First-principles data

r2SCAN meta-GGA run on Mg6Sn2Ge [Immm] finished: average Bader charge of Mg = 1.53 e, average Bader charge of Sn = -3.03 e, average Bader charge of Ge = -3.09 e
r2SCAN+rVV10 run on K2LiU2S6 [C2/m] finished: average Bader charge of K = 0.82 e, average Bader charge of Li = 0.91 e, average Bader charge of U = 2.16 e, average Bader charge of S = -1.15 e